Calculated properties

We ran r²SCAN+rVV10 on Pd4SnTe5 in C2/m and found that its PDOS(E_F) of palladium 4d orbitals per eV per atom of Pd is 0.24, its PDOS(E_F) of tin 5s orbitals per eV per atom of Sn is 0.18, its PDOS(E_F) of tin 5p orbitals per eV per atom of Sn is 0.25, its PDOS(E_F) of tellurium 5s orbitals per eV per atom of Te is 0.013 and its PDOS(E_F) of tellurium 5p orbitals per eV per atom of Te is 0.55.
When USi2 in I41/amd is calculated with r2SCAN, the PDOS(E_F) of uranium 6d orbitals per eV per atom of U is 0.34, the PDOS(E_F) of uranium 5f orbitals per eV per atom of U is 1.17 and the PDOS(E_F) of silicon 3p orbitals per eV per atom of Si is 0.16.
When cubic perovskite SrPdH3 is calculated with r2SCAN, the PDOS(E_F) of strontium 4d orbitals per eV per atom of Sr is 0.20, the PDOS(E_F) of palladium 4d orbitals per eV per atom of Pd is 0.24 and the PDOS(E_F) of hydrogen 1s orbitals per eV per atom of H is 0.053.
When Mo6AlSn in Pm-3, cubic is calculated with r2SCAN, the PDOS(E_F) of molybdenum 4d orbitals per eV per atom of Mo is 0.65, the PDOS(E_F) of aluminum 3p orbitals per eV per atom of Al is 0.13, the PDOS(E_F) of tin 5s orbitals per eV per atom of Sn is 0.010 and the PDOS(E_F) of tin 5p orbitals per eV per atom of Sn is 0.12.
When CaPt2Zn3 in P6/mmm, hexagonal is calculated with r2SCAN, the PDOS(E_F) of calcium 3d orbitals per eV per atom of Ca is 0.24, the PDOS(E_F) of platinum 5d orbitals per eV per atom of Pt is 0.20 and the PDOS(E_F) of zinc 3d orbitals per eV per atom of Zn is 0.011.
When YCuZn11 in C2/m, monoclinic is calculated with r2SCAN, the PDOS(E_F) of yttrium 4d orbitals per eV per atom of Y is 0.76, the PDOS(E_F) of copper 3d orbitals per eV per atom of Cu is 0.069 and the PDOS(E_F) of zinc 3d orbitals per eV per atom of Zn is 0.007.
We ran r2SCAN on MnGa2AlSe6 in C2/c, monoclinic and found that its PDOS(E_F) of manganese 3d orbitals per eV per atom of Mn is 0.43, its PDOS(E_F) of gallium 4s orbitals per eV per atom of Ga is 0.008, its PDOS(E_F) of gallium 4p orbitals per eV per atom of Ga is 0.025, its PDOS(E_F) of aluminum 3p orbitals per eV per atom of Al is 0.016 and its PDOS(E_F) of selenium 4p orbitals per eV per atom of Se is 0.26.
We ran r2SCAN on MoRh4Pt3 in I4/mmm, tetragonal and found that its PDOS(E_F) of molybdenum 4d orbitals per eV per atom of Mo is 0.63, its PDOS(E_F) of rhodium 4d orbitals per eV per atom of Rh is 1.01 and its PDOS(E_F) of platinum 5d orbitals per eV per atom of Pt is 0.67.